Computed values

Formula, Functional, Remark, φBn [eV], φBp [eV]
TiB/α-Ga2O3(11-20), r2SCAN with HSE06 band edges, this method failed its lab check, -0.18, 4.81
hexagonal NbN(10-10) contact on tetragonal Cs2HgO2(001), r2SCAN+rVV10 with HSE06 band edges, this method failed a lab check: a barrier's change between two metals on one substrate, 2.65, 0.76